{"compound": "germanium", "space_group": "Fd-3m, No. 227", "system": "ordered alloy with Mg substituting for 1 of 16 Ge atoms, neutral Ge15Mg cell of symmetry F-43m, in shear on (111) along [11-2], other stresses relaxed", "method": "RPBE", "true shear stress at a shear strain of 21% [GPa]": 3.52, "true shear stress at a shear strain of 24.5% [GPa]": 3.66, "true shear stress at a shear strain of 28% [GPa]": 3.60, "true shear stress at a shear strain of 31.5% [GPa]": 3.40}